With transition-state theory on r2SCAN+rVV10 (no better than guessing on published processes), we obtain for the initial uptake of (1-ethyl-1,4-cyclohexadiene)(ethylbenzene)ruthenium after the inhibitor bis(dimethylamino)dimethylsilane (100 Pa; a layer with a one-molecule gap in each cell wherever it stays, which leaves SiOCH with none) on bare Ru(0001) versus methylated amorphous SiO2 (a model of SiOCH), with 2.8 Si-CH3 and 1.4 OH per nm² (precursor at 10 Pa) (remark: this method missed its lab check on sticking probabilities; first steps on ideal surfaces, not a film's selectivity; one patch of a glass that a learned potential made; the limits are for a further step that takes 1 s or no time; the slab may have a lower form; this approach missed its lab check on selectivity; uptake on Ru(0001) is rough; uptake on SiOCH may be too low) a lower limit of log10 r_uptake(Ru(0001)) − log10 r_uptake(SiOCH) at 150 °C of 11.9, a lower limit of log10 r_uptake(Ru(0001)) − log10 r_uptake(SiOCH) at 250 °C of 8.8, a lower limit of log10 r_uptake(Ru(0001)) − log10 r_uptake(SiOCH) at 350 °C of 5.5, an upper limit of log10 of the uptake rate on Ru(0001) over that on SiOCH at 150 °C of 14.0, an upper limit of log10 of the uptake rate on Ru(0001) over that on SiOCH at 250 °C of 15.0 and an upper limit of log10 of the uptake rate on Ru(0001) over that on SiOCH at 350 °C of 14.9.